Calculated properties

Calculations on AlCdAsSe (space group R3m) with r2SCAN-L yield a volume of 25.5 Å³/atom.
With PET-OMat-S (machine-learned potential), we obtain for ordered Cd₀.₂₅Hg₀.₂₅Zn₀.₅Te₀.₅Se₀.₅ (space group Cm) a transverse speed of sound in a polycrystal of 1.723 km/s and an elastic Debye temperature of 185.0 K.
With r2SCAN+D3(BJ), we obtain for ordered Cs₀.₅Rb₀.₅NaZrO₃ (space group Amm2) (remark: doubtful) a hole mass (harmonic mean over directions) of 1.844 m_e.
Calculations on NbZr2C (space group Cmcm) (+3% biaxial strain in the (010) plane, other dimensions held) with PET-OMat-S (machine-learned potential) yield a lowest optical phonon at the zone centre (negative if imaginary) of -88.61 cm⁻¹.
With r²SCAN, we obtain for HgCd₅SSe₅ (space group R3) a formation energy of -0.68 eV/atom.
With r²SCAN, we obtain for AlIn₂PSb₂ (space group Cm) a volume of 29.8 Å³/atom.
With PBE0, we obtain for Cd₂Rb₂F₄BrCl (space group I4mm) (under 0.5 GPa pressure) a calculated smallest direct gap of 5.414 eV.
Calculations on TiSc (space group P6̄m2) (1/1 superlattice) with GGA-PBEsol yield a volume of 19.7 Å³/atom.
Calculations on Zn₃NbMg₂ (space group P4/mmm) with GGA-PBEsol yield a resistivity times mean free path, ρλ (along c) of 15.33 10⁻¹⁶ Ω m².
With r²SCAN, we obtain for Sc₄B₂SbTe (space group P6̄m2) a calculated band gap of 0.00 eV.
Calculations on Al₂SrTe₄ (space group P4/nbm) with PET-OMAD-S (machine-learned potential) yield a formation energy of -0.82 eV/atom.
Calculations on NbSi (space group P2₁3) with SevenNet-l3i5 (machine-learned potential) yield a volume of 16.3 Å³/atom.
With WC, we obtain for SnYLaSe (space group R3m) a density of states within about 0.2 eV of the Fermi level of 0.384 states/eV per atom and a mean Fermi velocity of 3.755 10⁵ m/s.
With r²SCAN, we obtain for ordered KNaS₀.₅Se₀.₅ (space group P4mm) a volume of 27.2 Å³/atom.
With r2SCANh, we obtain for Ag₂SiS₃ (space group Cc) (under 8 GPa pressure) a calculated band gap of 2.76 eV.
With HSE, we obtain for ordered Mg₀.₅Zn₁.₅Ag (space group P6/mmm) (remark: without LO-TO splitting) a highest zone-center phonon frequency of 254 cm-1.